Simulation summary

TASK gives an O-vacancy defect with H and F added, near the a-HfO$_{2}$/a-In$_{2}$O$_{3}$ heterointerface (0.6 Å deep in a-In$_{2}$O$_{3}$, measured from interface 1) (remark: one site in one model; shallow levels aren't counted; its depth differs with its charge) a thermodynamically stable charge state for all Fermi levels in the gap of amorphous In$_{2}$O$_{3}$ of 2 e.